First-principles data

Q: What does r²SCAN+rVV10 give for HCl-covered hydroxylated anatase TiO2(001) (terminal OH density 4.7 nm⁻², HCl coverage 0.8 nm⁻²) (lateral cell area of 1.28 nm²) (remark: a rebuilt layer, which a real surface needn't reach; from a provisional projection)?
A: The initial mean ICOHP of intact O–Ti backbonds, surface O later bonded to 1 added H is -6.38 eV and the mean ICOHP per intact O–Ti back bond in the modified surface, surface O carrying 1 added H is -5.33 eV.